Calculated properties

PBEsol gives A15 Ti₃Pt (external pressure of 4.5 GPa) a lowest optical phonon at the zone centre (negative if imaginary) of 121.7 cm⁻¹.
rMGGAC gives rhombohedral MgCN₂ in R3̄m a theoretical band gap of 4.72 eV.
r2SCAN+D3(BJ)-ATM predicts that monoclinic YLuSi₂O₇ in C2 has a mean electron effective mass of 0.52 m_e.
r²SCAN predicts that tetragonal YRh₂NiB in P4/mmm has a density of 8.714 g/cm³, a mean distance to the nearest neighbour of 2.207 Å, a lattice constant a of 4.180 Å, a lattice constant c of 3.973 Å and a mean distance from the Y site to its 12 nearest neighbours of 2.907 Å.
WC predicts that tetragonal Cs₂SrH₄ in I4/mmm has a volume of 25.1 Å³/atom.
PET-OMat-S (machine-learned potential) gives YPtGe3 in I4mm a shear modulus (Hill average) of 18.81 GPa, a Young's modulus (Hill average) of 52.91 GPa, an elastic constant C11 of 132.4 GPa, an elastic constant C12 of 81.89 GPa, an elastic constant C13 of 71.21 GPa and an elastic constant C33 of 135.3 GPa.
Stillinger-Weber (force field) predicts that orthorhombic Cd₂HgZnSe₃S in Pmm2 ((001)-plane biaxial strain: +2.4%, cell clamped out of plane) (remark: without LO-TO splitting) has a highest zone-center phonon frequency of 396 cm-1.
HSE06 gives cubic Ca₂PdAu in Fm3̄m (+1% (110) biaxial strain) a density of states within about 0.2 eV of the Fermi level of 0.337 states/eV per atom, a mean Fermi velocity of 8.534 10⁵ m/s, an energy relative to the unstrained cell of 0.998 meV/atom and a mean in-plane stress, positive in tension of 0.735 GPa.
MACE-MPA-0+D3(BJ) (machine-learned potential) predicts that monoclinic HfSe₂Br₂ in C2/m has a shear modulus (Hill average) of 18.73 GPa, a Young's modulus (Hill average) of 45.62 GPa, a highest zone-centre vibration of the computed cell of 281.2 cm⁻¹ and a Poisson's ratio (Hill average) of 0.218.
HISS predicts that NiAu in P4/nmm (remark: doubtful: the cell isn't fully relaxed) has a theoretical band gap of 0.00 eV.
HSE06 gives tetragonal Na₃PO₄ in I4̄2m a formation energy of -2.24 eV/atom. When Na3PO4 (P-421c) is measured, the formation enthalpy is -460 kcal/mol (298 K).
DD-RSH-CAM gives tetragonal AuInS₂ in P4₂/m a theoretical band gap of 4.50 eV.